First-principles data

With r²SCAN, we obtain for HgLa3O2 (Immm, #71) a density of 7.69 g/cm³, an energy above competing phases of 9 meV/atom, a cohesive energy of 5.24 eV/atom and a states at Fermi level of 0.56 per eV per atom.
With r2SCAN+rVV10, we obtain for CuNaTe (P4/nmm, #129) a density of 5.37 g/cm³, an energy above competing phases of 28 meV/atom and a cohesive energy of 3.15 eV/atom.
With r²SCAN, we obtain for Cd3Sr5 (I4/mcm, #140) a density of 4.08 g/cm³, an energy above competing phases of 3 meV/atom, a cohesive energy of 1.79 eV/atom and a states at Fermi level of 0.80 per eV per atom.
With r²SCAN, we obtain for silver orthoborate (Ag3BO3) (R-3c, #167) a density of 6.66 g/cm³, an energy above competing phases of -2 meV/atom and a cohesive energy of 4.36 eV/atom.
Calculations on Mg2Pd5Y (I4/mmm, #139) with r²SCAN yield a density of 8.45 g/cm³, an energy above competing phases of 24 meV/atom, a cohesive energy of 4.28 eV/atom and a states at Fermi level of 0.28 per eV per atom.
Calculations on orthorhombic bismuth chromite with r2SCAN+U yield a density of 8.80 g/cm³ and an energy above competing phases of 20 meV/atom. As measured, BiCrO3 (perovskite, C2/c) has a density of 8.715 g/cm³ (from unit-cell volume).
Calculations on Sr4ZnSi3 (Amm2) with r²SCAN yield a density of 3.61 g/cm³, an energy above competing phases of 35 meV/atom, a cohesive energy of 3.30 eV/atom and a states at Fermi level of 0.29 per eV per atom.
With r2SCAN+U, we obtain for monoclinic nickel(II) tungstate a density of 7.91 g/cm³ and an energy above competing phases of -62 meV/atom.
Calculations on Ga3SbTe3 (Cm, #8) with r2SCAN+rVV10 yield a density of 5.55 g/cm³, an energy above competing phases of 36 meV/atom and a cohesive energy of 3.09 eV/atom.
Calculations on half-Heusler LaPtBi (F-43m) with rev-vdW-DF2 yield a density of 10.85 g/cm³, an energy above competing phases of -41 meV/atom and a states at Fermi level of 0.01 per eV per atom.
With r²SCAN, we obtain for A15 triniobium aluminide (Pm-3n, #223) a density of 7.29 g/cm³, an energy above competing phases of 37 meV/atom, a cohesive energy of 5.95 eV/atom and a states at Fermi level of 1.65 per eV per atom. When it is measured, the density is 7.272 g/cm³ (X-ray).
Calculations on CNb2P MAX phase with r²SCAN yield a density of 6.96 g/cm³, an energy above competing phases of 11 meV/atom, a cohesive energy of 6.85 eV/atom and a states at Fermi level of 0.33 per eV per atom. As measured, it has a density of 7.09 g/cm³ (theoretical density from lattice parameters).
With r²SCAN, we obtain for AlCa2MnO5 (Ima2, #46) a density of 3.75 g/cm³, an energy above competing phases of -1 meV/atom, a cohesive energy of 5.78 eV/atom and a states at Fermi level of 0.07 per eV per atom.
Calculations on cubic GeTe (Fm-3m) with r²SCAN yield a density of 6.23 g/cm³, an energy above competing phases of 70 meV/atom and a cohesive energy of 3.07 eV/atom. Experiment gives it a density of 6.14 g/cm³ (halite). Experiment gives GeTe (R3m) a cohesive energy of 589 kJ/mol (heats of formation).
Calculations on Au4InPd4 (I4/mmm, #139) with r²SCAN yield a density of 14.84 g/cm³, an energy above competing phases of 19 meV/atom, a cohesive energy of 3.87 eV/atom and a states at Fermi level of 0.36 per eV per atom.
With r²SCAN, we obtain for Co3W (P-6m2, #187) a density of 12.21 g/cm³, an energy above competing phases of 305 meV/atom, a cohesive energy of 5.23 eV/atom and a states at Fermi level of 0.93 per eV per atom.
With r²SCAN, we obtain for GeO8Zr3 (I-42m, #121) a density of 5.97 g/cm³, an energy above competing phases of 2 meV/atom and a cohesive energy of 6.91 eV/atom.
With r2SCAN+rVV10, we obtain for silver metasilicate (Ag2SiO3) (P212121, #19) a density of 6.11 g/cm³, an energy above competing phases of 9 meV/atom and a cohesive energy of 4.88 eV/atom. Measurements on Ag2SiO3 (P212121) find a density of 6070 kg/m³, or 6.07 g/cm³ (orthorhombic).
Calculations on AsDyTe (Pnma, #62) with r2SCAN+rVV10 yield a density of 8.14 g/cm³ and an energy above competing phases of -62 meV/atom.
Calculations on In2SSn (I-42d, #122) with r2SCAN+rVV10 yield a density of 5.17 g/cm³, an energy above competing phases of 80 meV/atom and a cohesive energy of 3.24 eV/atom.
With r²SCAN, we obtain for HfN4Zr4 (I4/m, #87) a density of 8.30 g/cm³, an energy above competing phases of 29 meV/atom, a cohesive energy of 7.11 eV/atom and a states at Fermi level of 0.45 per eV per atom.
With r2SCAN+rVV10, we obtain for Ac2Ge2Te (R-3m, #166) a density of 7.88 g/cm³, an energy above competing phases of -1 meV/atom, a cohesive energy of 4.85 eV/atom and a states at Fermi level of 0.37 per eV per atom.
Calculations on Al2GaTe3 (C2/m, #12) with r²SCAN yield a density of 4.27 g/cm³, an energy above competing phases of -1 meV/atom and a cohesive energy of 3.28 eV/atom.
Calculations on CaV3O8 (P21/m) with r2SCAN+U yield a density of 3.54 g/cm³ and an energy above competing phases of 18 meV/atom.